DFT results

| compound | space group | system | theory | result | measured |
|---|---|---|---|---|---|
| KBi | Pmma, #51 | - | r2SCAN, from the optical spectrum | intraband plasma frequency 3.07 eV | - |
| BiNbO₄ | P2/c, #13 | - | r²SCAN | formation energy from the elements -2.29 eV per atom | - |
| RbLiTlAsO₄ | Cmc2₁, #36 | - | r2SCAN+rVV10 | average volume per atom 16.4 Å³ per atom | - |
| AlB2-type BaGa₂ | - | - | r2SCAN+rVV10, from the Fermi surface | mean plasma frequency 2.99 eV | - |
| LiSn | I213 | - | r²SCAN | magnetic moment per atom 0.00 μ_B/atom | - |
| TlLaSe₂ | P6₃/mmc, #194 | - | HSE06 | theoretical smallest direct gap 2.80 eV; theoretical E_gap with SO coupling 2.16 eV | - |
| Th₂Se₅ | Pbcn, #60 | - | r²SCAN | formation energy from the elements -1.78 eV per atom | - |
| Rh₆PbAs₄ | P6̄m2, #187 | - | PBE | D_calc 10.55 g/cm3; energy above the lowest-energy combination of other phases 18 meV atom⁻¹; energy of cohesion 4.87 eV per atom; electronic DOS g(EF) 0.61 per eV per atom | - |
| ZrO₂ | Pnma, #62 | - | r²SCAN | theoretical Eg 4.71 eV | ZrO2 (phase not stated): band gap = 5.8 eV (gate oxide) |
| half-Heusler ScPdSb | F4̄3m, #216 | - | r²SCAN | magnetic moment per atom 0.00 μ_B/atom | - |
| Cs₂GeO₃ | Cmcm, #63 | - | r2SCAN+rVV10 | magnetic moment per atom 0.00 μ_B/atom | - |
| TiPd₃Cd₂H | P4/mmm, #123 | - | PBEsol | average volume per atom 14.0 Å³ per atom | - |
| AlB₂ | P6/mmm, #191 | - | PBEsol | resistivity of a square wire of width 8 nm at room temperature 12.3 μΩ cm | - |
| MgIn₂Se₄ | I4̄, #82 | - | r²SCAN | D_calc 4.68 g/cm3; energy above the lowest-energy combination of other phases 6 meV atom⁻¹; energy of cohesion 3.30 eV per atom | - |
| KMo₂O₆ | Fm3̄m, #225 | - | r²SCAN | D_calc 4.75 g/cm3; energy above the lowest-energy combination of other phases 50 meV atom⁻¹; energy of cohesion 5.39 eV per atom; electronic DOS g(EF) 0.16 per eV per atom | - |
| NaAlVO4F | C2/c | - | HSE06 | theoretical smallest direct gap 4.94 eV | - |
| Au₂InGaS₄ | P2/m, #10 | temperature: 300 | Boltzmann equation in PET-MAD, on a structure that the potential relaxed and DFT didn't | proportion of lattice thermal conductivity due to interband phonon tunnelling at room temperature (Boltzmann transport, machine-learned interatomic potential) 4 %; fractional four-phonon scattering rate Γ4/Γ_tot of heat-carrying phonons at room temperature from the Boltzmann transport equation (BTE) using an ML interatomic potential 12 %; cutoff MFP giving half of the total lattice thermal conductivity at room temperature by the BTE with a machine-learned force field 36.9 nm | - |
| OsO2 | P42/mnm | - | r2SCAN, from the optical spectrum | intraband plasma frequency 3.44 eV | - |
| NaCaP | F4̄3m, #216 | temperature: 300 | Boltzmann equation in PET-OMAD (on a structure that the potential relaxed and DFT didn't) | cutoff MFP giving half of the total lattice thermal conductivity at room temperature by the BTE with a machine-learned force field 24.6 nm | - |
| Ga₄P₃SCl | Pmn2₁, #31 | - | HSE06 | theoretical Eg 2.56 eV | - |
| Li₂PtH₂ | I4/mmm, #139 | - | phonons alone in r2SCAN, at 300 K | electronic mean free path ℓ at room temperature calculated with r²SCAN 35.3 nm | - |
| In6Te5Se4 | P31m | - | PBE | hole effective mass in the heaviest direction 4.81 m_0; hole density-of-states effective mass 2.42 m_0; splitting between the top two valence bands at the VBM 0.23 eV; smallest energy separation to the next band among states near the valence band maximum 0.10 eV; hole effective mass averaged in the layer plane 1.00 m_0 | - |
| NbBr2F2 | Immm | - | the Bethe-Salpeter equation (on r2SCAN's bands) | E(S1) − E(T1) 470.7 meV; S1 exciton binding energy (BSE) 1.742 eV | - |
| Sr₂PbO₄ | I4/mmm, #139 | - | r²SCAN | electron band mass 0.43 m_0 | - |
| LiLuCo₂B₈ | Amm2, #38 | - | PBEsol, quasi-harmonic to first order | αL (directional mean, 300 K, PBEsol) 6.7 ppm/K; linear thermal expansivity α averaged from 300 K to 1000 K using the PBEsol functional 8.8 ppm/K; GGA-PBEsol mean Grüneisen coefficient at room temperature 1.29; isochoric thermal pressure coefficient at room temperature calculated with the PBEsol functional 4.08 MPa/K | - |
| Mn₃CuAg | P4/nmm, #129 | - | r2SCAN, from the Fermi surface | mean plasma frequency 3.94 eV | - |
| NbOBr₃ | Ama2, #40 | - | r2SCAN+rVV10 | D_calc 4.14 g/cm3; energy above the lowest-energy combination of other phases 99 meV atom⁻¹; energy of cohesion 4.28 eV per atom | - |
| Na4TiSe4 | Pnma | - | r2SCAN+rVV10 | magnetic moment per atom 0.00 μ_B/atom | - |
| SnBrCl | Pnma, #62 | - | r2SCAN+rVV10 | electron band mass 0.66 m_0 | - |
| CaTh2CN2 | P-3m1 | - | r2SCAN, under hydrostatic pressure | bulk modulus from hydrostatic compression 131 GPa | - |
| SrPb₂Se₃ | P3̄m1, #164 | - | r2SCAN+rVV10 | average volume per atom 29.6 Å³ per atom | - |
| LiNiRuGe | Pnma, #62 | - | PBEsol | formation energy from the elements -0.30 eV per atom | - |